First-principles data

DFT (r2SCAN) run on cubic SrV₂ in P4₃32 (remark: not the ground state) finished: DOS near EF (about ±0.4 eV) = 1.095 states/eV per atom, spin polarization near the Fermi level = 21.78 %, highest spin magnetic moment among all atomic sites = 1.003 Bohr magnetons
DFT (r2SCAN) run on HfNb2TiO8 in Pm finished: DOS near EF (about ±0.4 eV) = 0.438 states/eV per atom
DFT (PBE) run on Zr4Co7Ge6 in Im-3m, +1.2% biaxial strain in the (111) plane finished: DOS near EF (about ±0.4 eV) = 0.556 states/eV per atom, strain energy per atom = 4.525 meV atom⁻¹, average in-plane stress (tensile positive) = 4.071 GPa
rev-vdW-DF2 run on TaSi5C3Ge3 in P3m1 finished: DOS near EF (about ±0.4 eV) = 0.315 states/eV per atom